Computed values

Task: estimate the r2SCAN result for Y2MgNi4Sn3 in P-4m2.
Answer: real part of the dielectric constant at a wavelength of 633 nm -4.9 and imaginary part of the dielectric function at 633 nm 11

Q: What does r2SCAN give for Ba₄Al₃Ge₅ in P6̄m2, No. 187?
A: The real part of the dielectric constant at a wavelength of 633 nm is 8.2 and the imaginary part of the dielectric function at 633 nm is 12.

Q: What does r2SCAN give for Y₃NiPt₂Pb₃ in P6̄2m, No. 189?
A: The real part of the dielectric constant at a wavelength of 633 nm is 3.8 and the imaginary part of the dielectric function at 633 nm is 21.

Task: estimate the r2SCAN result for CoNiRh₄Ga₂ in P4/mmm, No. 123.
Answer: real part of the dielectric constant at a wavelength of 633 nm 3.9 and imaginary part of the dielectric function at 633 nm 30